First-principles data

## the gas-phase reaction Si(NMe2)3(StBu) → Si(NMe2)3 + StBu
PBE0-D3(BJ) results
remark: not checked against measurements
bond strength as the dissociation enthalpy at T = 298 K: 365.9 kJ/mol
reaction entropy change at 298 K, 1 bar: 220 J/(mol K)

## gas-phase reaction AsCl2(SMe) → AsCl2 + SMe
PBE0-D3(BJ) results
remark: not checked against measurements
bond strength as the dissociation enthalpy at T = 298 K: 239.6 kJ/mol
reaction entropy change at 298 K, 1 bar: 168 J/(mol K)

## gas-phase reaction MgCp(CF3) → MgCp + CF3
PBE0-D3(BJ) results
remark: not checked against measurements
bond strength as the dissociation enthalpy at T = 298 K: 266.9 kJ/mol
reaction entropy change at 298 K, 1 bar: 143 J/(mol K)

## gas-phase reaction Si(NMe2)3(OH) → Si(NMe2)3 + OH
CCSD(T)//PBE0-D3(BJ) results
remark: not checked against measurements
bond strength as the dissociation enthalpy at T = 298 K: 559.7 kJ/mol

## gas-phase reaction AlCl2(OPh) → AlCl2 + OPh
PBE0-D3(BJ) results
remark: not checked against measurements
bond strength as the dissociation enthalpy at T = 298 K: 378.1 kJ/mol
reaction entropy change at 298 K, 1 bar: 168 J/(mol K)

## gas-phase reaction CoCp(CO)(PEt3) → CoCp(PEt3) + CO
ωB97M-V//PBE0-D3(BJ) results
remark: this method missed its lab check; the functionals disagree widely
bond strength as the dissociation enthalpy at T = 298 K: 116.1 kJ/mol
Gibbs free energy of reaction at 298 K and 1 bar: 60 kJ/mol
Gibbs free energy of reaction at 500 K and 1 bar: 22 kJ/mol
Gibbs free energy of reaction at 700 K and 1 bar: -16 kJ/mol

## gas-phase reaction GaCl2(NHMe) → GaCl2 + NHMe
ωB97M-V//PBE0-D3(BJ) results
remark: not checked against measurements
bond strength as the dissociation enthalpy at T = 298 K: 330.2 kJ/mol
Gibbs free energy of reaction at 298 K and 1 bar: 279 kJ/mol
Gibbs free energy of reaction at 500 K and 1 bar: 243 kJ/mol
Gibbs free energy of reaction at 700 K and 1 bar: 207 kJ/mol

## the gas-phase reaction TiEtCl3 → TiCl3 + Et
r2SCAN-D4//PBE0-D3(BJ) results
bond strength as the dissociation enthalpy at T = 298 K: 211.5 kJ/mol

## gas-phase reaction Si(NMe2)(OH)3 → Si(OH)3 + NMe2
CCSD(T)//PBE0-D3(BJ) results
remark: not checked against measurements
bond strength as the dissociation enthalpy at T = 298 K: 431.5 kJ/mol

## the gas-phase reaction SnMe(OMe)3 → SnMe(OMe)2 + OMe
CCSD(T)//PBE0-D3(BJ) results
remark: not checked against measurements
bond strength as the dissociation enthalpy at T = 298 K: 334.4 kJ/mol

## gas-phase reaction Zn(iPrCp)2 → Zn(iPrCp) + iPrCp
r2SCAN-D4//PBE0-D3(BJ) results
remark: not checked against measurements
bond strength as the dissociation enthalpy at T = 298 K: 233.0 kJ/mol

## gas-phase reaction GaF2Cl → GaF2 + Cl
ωB97M(2)//PBE0-D3(BJ) results
remark: not checked against measurements
bond strength as the dissociation enthalpy at T = 298 K: 399.8 kJ/mol

## gas-phase reaction GaBr3(OH2) → GaBr3 + H2O
ωB97M-V//PBE0-D3(BJ) results
remark: this method missed its lab check
bond strength as the dissociation enthalpy at T = 298 K: 72.0 kJ/mol
Gibbs free energy of reaction at 298 K and 1 bar: 35 kJ/mol
Gibbs free energy of reaction at 500 K and 1 bar: 9 kJ/mol
Gibbs free energy of reaction at 700 K and 1 bar: -16 kJ/mol

## gas-phase reaction PdCp(allyl) → PdCp + allyl
CCSD(T)//PBE0-D3(BJ) results
remark: not checked against measurements; a structure keeps a stray imaginary mode; the program warned about an electronic state
bond strength as the dissociation enthalpy at T = 298 K: 330.4 kJ/mol

## gas-phase reaction Ir(hfac)(chd) → Ir(hfac) + chd, chd: 1,3-cyclohexadiene, hfac: hexafluoroacetylacetonato
PBE0-D3(BJ) results
remark: not checked against measurements
bond strength as the dissociation enthalpy at T = 298 K: 418.6 kJ/mol
reaction entropy change at 298 K, 1 bar: 196 J/(mol K)

## gas-phase reaction ZrH2 → ZrH + H
r2SCAN-D4//PBE0-D3(BJ) results
remark: not checked against measurements; a ground state's spin is unsure; spin-orbit coupling is treated only roughly
bond strength as the dissociation enthalpy at T = 298 K: 284.0 kJ/mol

## gas-phase reaction NI3 → NI2 + I
CCSD(T)//PBE0-D3(BJ) results
remark: not checked against measurements
bond strength as the dissociation enthalpy at T = 298 K: 100.6 kJ/mol

## gas-phase reaction MoH5 → MoH4 + H
CCSD(T)//PBE0-D3(BJ) results
remark: not checked against measurements
bond strength as the dissociation enthalpy at T = 298 K: 217.5 kJ/mol

## gas-phase reaction CdH2 → CdH + H
PBE0-D3(BJ) results
bond strength as the dissociation enthalpy at T = 298 K: 288.5 kJ/mol
reaction entropy change at 298 K, 1 bar: 118 J/(mol K)

## gas-phase reaction LaCp2(NHtBu) → LaCp2 + NHtBu
PBE0-D3(BJ) results
remark: not checked against measurements
bond strength as the dissociation enthalpy at T = 298 K: 350.9 kJ/mol
reaction entropy change at 298 K, 1 bar: 171 J/(mol K)

## gas-phase reaction RuCpCl(CO)2 → RuCpCl(CO) + CO
CCSD(T)//PBE0-D3(BJ) results
bond strength as the dissociation enthalpy at T = 298 K: 145.9 kJ/mol

## gas-phase reaction Ag(hfac)(NCMe) → Ag(hfac) + MeCN, NCMe: acetonitrile, hfac: hexafluoroacetylacetonato
ωB97M-V//PBE0-D3(BJ) results
remark: not checked against measurements
bond strength as the dissociation enthalpy at T = 298 K: 91.2 kJ/mol
Gibbs free energy of reaction at 298 K and 1 bar: 55 kJ/mol
Gibbs free energy of reaction at 500 K and 1 bar: 27 kJ/mol
Gibbs free energy of reaction at 700 K and 1 bar: -1 kJ/mol

## the gas-phase reaction Ge(NMe2)3(OiPr) → Ge(NMe2)2(OiPr) + NMe2
PBE0-D3(BJ) results
remark: not checked against measurements
bond strength as the dissociation enthalpy at T = 298 K: 291.4 kJ/mol
reaction entropy change at 298 K, 1 bar: 210 J/(mol K)

## gas-phase reaction Al(NMe2)2(OH) → Al(NMe2)2 + OH
r2SCAN-D4//PBE0-D3(BJ) results
remark: not checked against measurements
bond strength as the dissociation enthalpy at T = 298 K: 516.9 kJ/mol